First-principles data

triclinic Na9Ho8F33 (space group P1) / r2SCAN meta-GGA / ΔHf -3.97 eV/atom
cubic KTaO3 (space group Pm-3m), carriers: electrons / HSE06 with spin-orbit coupling where it matters, over all directions / conduction-band effective mass 0.47 m_0 [observed: electron mass = 0.5 m_e (density-of-states, degenerate n-type, Schottky barrier tunnelling)]
orthorhombic Os2GeSi2 (space group Pbcn), temperature: 300 / r2SCAN meta-GGA / LTC in the direction of easiest heat flow at 300 K from the phonon Boltzmann equation at the r2SCAN level 6.30 W m⁻¹ K⁻¹ / r2SCAN-BTE orientationally averaged lattice thermal conductivity at 300 K in the isotopically pure limit 5.23 W m⁻¹ K⁻¹ / fractional four-phonon contribution to the inverse lifetime of heat-carrying phonons at 300 K from Boltzmann transport theory at the r2SCAN level 5.0 % / phonon mean free path at 50% cumulative lattice thermal conductivity at 300 K (BTE, r2SCAN) 80.2 nm / κL along a at 300 K (BTE, r2SCAN) 4.15 W m⁻¹ K⁻¹ / b-axis lattice thermal conductivity at 300 K from the Boltzmann transport equation with r2SCAN 5.03 W m⁻¹ K⁻¹
LiCaBr3Cl2 (space group Pnma) / HSEsol, of the electrons alone, at long wavelengths / birefringence 1.007 / refr. index 2.016
orthorhombic BaAg2S2 (space group Pnma) / HSE06+D3 / ΔHf -1.07 eV/atom
orthorhombic CdP2 / evGW0 / theoretical energy gap 2.24 eV [observed: CdP2 (phase not stated): band gap = 1.93 eV (approximate)]
YRhAl5 (space group P4/mmm) / r2SCAN meta-GGA / density 4.32 g/cm³ / formation energy ΔEcp relative to the most competing phases 28 meV/atom / cohesive energy 4.60 eV/atom / D(EF) 0.26 per eV per atom
triclinic Sr2Sn2V4WMoO22 (space group P1) / r2SCAN meta-GGA / B0 59 GPa
Cu3MgS8 (space group R-3) / r2SCAN, for the best-conducting or the mean polarisation / energy ħω_pl of the lowest plasma resonance (highest-conductivity or mean polarisation) 1.68 eV
LaPdBi (space group F-43m), temperature: 300, bands: hse06, carriers: holes, doping: 19 / AMSET without the carriers' screening of phonons (r2SCAN's bands fitted to HSE06's, with spin-orbit coupling) / hole mobility at 300 K (AMSET) 959 cm²/(V s) / AMSET-calculated p-type mobility at 300 K along the axis with the second-highest mobility 959 cm²/(V s) / Fröhlich scattering fraction for holes in the impurity-free crystal at 300 K 95 % / hole POP scattering rate at 300 K (undoped crystal) 7.2 per ps / μh (p = 10¹⁹ cm⁻³, 300 K, AMSET) 490 cm²/(V s) / AMSET electrical conductivity at 300 K for a hole concentration of 10¹⁹ cm⁻³ 786 S/cm
monoclinic ZnPt2O5 (space group Cc) / Boltzmann equation in r2SCAN / wave-like tunneling fraction of the lattice thermal conductivity at 300 K from the Boltzmann transport equation with r2SCAN 1.71 % / κL,max/κL,min at 300 K (r2SCAN, BTE) 1.46 / κ_lat along the lowest-conductivity axis (T = 300 K, BTE, r²SCAN) 10.04 W m⁻¹ K⁻¹ / mean relative phonon linewidth at 300 K (BTE, r2SCAN) 1.24 % / Tr(κL)/3 (r2SCAN, T = 300 K) 12.3 W m⁻¹ K⁻¹
BaCaSn6 (space group P4/mmm) / DFT-LDA / B0 52 GPa
YMgSi (space group P63/mmc) / Meep, on r2SCAN / wire-grid extinction ratio (ER) at λ = 365 nm 30.5 dB / wire-grid polarizer transmittance at 365 nm 65 %
AlAs, carriers: electrons / PBEsol, with the gap widened to HSE06's / high-frequency dielectric constant with the band gap corrected to the HSE06 value 8.4 / static dielectric constant with the band gap corrected to the HSE06 value 10.4
1T-Ta2CS2 (space group P-3m1) / r2SCAN meta-GGA / density 8.79 g/cm³ / formation energy ΔEcp relative to the most competing phases -49 meV/atom / cohesive energy 6.91 eV/atom / D(EF) 0.25 per eV per atom
hexagonal TiMn2 (space group P63/mmc) / r2SCAN meta-GGA / B0 87 GPa
tetragonal Ta5Sn2Si (space group I4/mcm) / r2SCAN+rVV10 / total magnetic moment per atom 0.00 μB/atom
orthorhombic Mg2GaSbN4(120) surface (space group Pmn21) / r2SCAN meta-GGA / surface formation energy 1.47 J m⁻²
CsInI2 (space group Pnma) / r2SCAN+rVV10 / total magnetic moment per atom 0.00 μB/atom
BaHgGeSe4 (space group Ama2) / r2SCAN+rVV10 / total magnetic moment per atom 0.00 μB/atom
triclinic SrCa3Sb4S8F4 (space group P1) / r2SCAN+rVV10 / ΔHf -1.96 eV/atom
Ca2Tm5S8 (space group I4/mmm) / r2SCAN meta-GGA / average volume per atom 21.8 Å^3/atom
hexagonal Sc2SiBSe (space group P-6m2) / r2SCAN meta-GGA / average volume per atom 15.8 Å^3/atom
chalcopyrite BeCN2 (space group I-42d) / HISS / theoretical HISS band gap 6.01 eV / offset of the lowest direct gap above the band gap calculated with HISS 0.00 eV